DFT results

When Ge3Si3N8 (P-6, #174) (biaxially strained by -1% in the (0001) plane) is calculated with DFT-PBE, the cell length a is 7.812 Å, the c lattice constant is 3.030 Å, the ρ is 4.295 g/cm3, the ⟨d_NN⟩ is 1.768 Å, the distance from nitrogen to the closest atom in its first coordination shell is 1.733 Å and the longest N bond length in the first coordination shell is 1.859 Å.

In the lab, unstrained V2H (β1, tetragonal, I41/amd) shows a = 6.035 Å (neutron diffraction). When vanadium hydride (V2H) (I41/amd, #141) (biaxially strained by -1% in the (001) plane) is calculated with DFT-r2SCAN, the cell length a is 5.795 Å, the c lattice constant is 6.712 Å, the ρ is 6.064 g/cm3, the ⟨d_NN⟩ is 1.800 Å, the distance from vanadium to the closest atom in its first coordination shell is 1.800 Å and the longest V bond length in the first coordination shell is 1.800 Å.

We ran DFT-PBEsol on calcium zirconium palladium arsenide (CaZrPd4As2) (R-3m, #166) (at 2 GPa) and found that its cell length a is 4.537 Å, its c lattice constant is 22.86 Å, its ρ is 8.637 g/cm3 and its ⟨d_NN⟩ is 2.673 Å.

When hafnium tin oxide (HfSnO4) (Cmmm, #65) (+1.2% uniaxial deformation along [100]) is calculated with DFT-PBEsol, the cell length a is 6.855 Å, the lattice parameter b is 6.831 Å, the c lattice constant is 3.180 Å, the ρ is 8.055 g/cm3, the ⟨d_NN⟩ is 2.074 Å and the distance from oxygen to the closest atom in its first coordination shell is 2.073 Å.

When TaW3Se8 (Pmm2) is calculated with PBE+D3(BJ), the cell length a is 3.317 Å, the lattice parameter b is 12.68 Å, the c lattice constant is 5.751 Å, the ρ is 9.368 g/cm3, the ⟨d_NN⟩ is 2.544 Å and the distance from selenium to the closest atom in its first coordination shell is 2.540 Å.

We ran DFT-PBE on PtNi3 intermetallic (C2/m, #12) (+0.5% uniaxial deformation along [001]) and found that its cell length a is 8.953 Å, its lattice parameter b is 5.157 Å, its c lattice constant is 4.490 Å, its ρ is 12.59 g/cm3, its ⟨d_NN⟩ is 2.536 Å and its distance from nickel to the closest atom in its first coordination shell is 2.527 Å.

When NiPt7GeSi7 (Pm, #6) is calculated with DFT-PBE, the cell length a is 8.218 Å, the lattice parameter b is 3.606 Å, the c lattice constant is 8.222 Å, the ρ is 11.57 g/cm3, the ⟨d_NN⟩ is 2.413 Å and the β angle of the conventional unit cell is 93.61 deg.

When Ca2MgCdN2I2 (Cmm2) is calculated with DFT-PBEsol, the cell length a is 7.624 Å, the lattice parameter b is 7.979 Å, the c lattice constant is 6.695 Å, the ρ is 4.067 g/cm3 and the ⟨d_NN⟩ is 2.344 Å.

We ran DFT-PBE on Mo3C2P (R32, #155) and found that its cell length a is 5.279 Å, its c lattice constant is 8.843 Å, its ρ is 8.003 g/cm3, its ⟨d_NN⟩ is 2.247 Å, its distance from phosphorus to the closest atom in its first coordination shell is 2.335 Å and its longest P bond length in the first coordination shell is 2.335 Å.

We ran DFT-PBE on yttrium titanium tin antimonide (YTi2Sn2Sb) (P4mm, #99) (at 2 GPa) and found that its cell length a is 4.241 Å, its c lattice constant is 8.065 Å, its ρ is 6.224 g/cm3, its ⟨d_NN⟩ is 2.958 Å and its mean distance between the Sn site and its first-shell neighbors is 2.982 Å.

We ran DFT-PBE on zirconium titanium silicide (ZrTiSi2) (Pmn21, #31) and found that its cell length a is 3.727 Å, its lattice parameter b is 6.772 Å, its c lattice constant is 5.183 Å, its ρ is 4.957 g/cm3, its ⟨d_NN⟩ is 2.545 Å and its distance from zirconium to the closest atom in its first coordination shell is 2.704 Å.

When CoCu3 intermetallic (Cmmm, #65) is calculated with DFT-PBEsol, the cell length a is 5.042 Å, the lattice parameter b is 7.184 Å, the c lattice constant is 2.445 Å, the ρ is 9.358 g/cm3, the ⟨d_NN⟩ is 2.445 Å and the distance from copper to the closest atom in its first coordination shell is 2.445 Å.